Crystal & Symmetry & Functional & Remark & Result \\
\hline
Ag$_2$ICl & No. 122 & r2SCAN+rVV10 & - & m$_e$* 0.25 m_0 \\
TbAl2Ge2 (terbium aluminum germanide) & P-3m1 & DFT-r2SCAN & metallic, and in good metals electrons carry most of the heat & electronic heat conductivity λ$_e$ at room temperature by the Wiedemann–Franz–Lorenz law 40 W/m-K; B/G 1.95; longitudinal speed of sound 4.82 km/s; S-wave velocity V$_S$ 2.66 km/s; Debye velocity 2.97 km/s; Debye temp. 322 K; κ$_{min}$ 0.75 W/m-K \\
cadmium pyroborate & No. 2 & DFT-r2SCAN & - & E(VB) − E(VB−1) 0.02 eV \\
BiAu$_3$Pd$_4$ & No. 139 & DFT-r2SCAN & - & Pd-site V$_{zz}$ 4.73 ×10²¹ V/m²; asymmetry parameter of the electric field gradient at Pd 0.80; magnitude of the Pd quadrupole coupling constant 75.4 MHz; highest ν$_{NQR}$(Pd) 20.6 MHz; Bi-site V$_{zz}$ 12.0 ×10²¹ V/m²; asymmetry parameter of the electric field gradient at Bi 0.00 \\